Crystal; Symmetry; Case; Functional; Calculated smallest valence-to-conduction band gap at the same k-point [eV]; measured
Zn3S2Se; Imm2; -; PBE0@PBE; 3.650; -
LaNaO6Zr2; I-42m; -; HSE06@PBE; 5.728; -
ordered InSe0.5S0.5; P-3m1; -; revPBE+D3(BJ); 0.587; -
PbS2; I4/mcm; +0.5% biaxial strain in the (100) plane; r²SCAN; 1.079; -
Mg2S3SeZn2; P3m1; -; HSEsol; 2.759; -
MoO9W2; P-3m1; +1.6% strain applied along the [0001] axis; PBE; 0.459; -
Cd2PbS3; Cc; -3.6% strain applied along the [010] axis; HSE06@PBE; 2.753; -
NZP-type CaO24P6Ti4; -; -; PBE0; 5.326; -
AlSe3Y; R-3c; -; HSE06@PBE; 1.546; -
SnGe2SiO8; Cmmm; -1.5% uniaxial strain along [100]; LDA; 1.810; -
rutile germanium dioxide; P42/mnm; -; PW91; 1.150; band gap 4.68 eV (rutile)
BaCdBiF; P4/nmm; -; r²SCAN; 0.485; -
Ga5AlAs6; Cm; -0.75% biaxial strain in the (001) plane; PBE; 0.443; -
MgCdZn2Te4; Cm; +1.5% biaxial strain in the (001) plane; r²SCAN; 1.554; -
ordered Mg0.4Zn0.6O; Imm2; (010)-plane biaxial strain: +3%, cell clamped out of plane; HSE06@PBE; 3.062; Mg0.4Zn0.6O (alloy, wurtzite, P63mc): optical gap 4.35 eV (film, 298 K, approximate, excitonic absorption edge, barrier layers, optical transmittance)
ScBi2AlO6; R3; -; HSE06; 4.268; -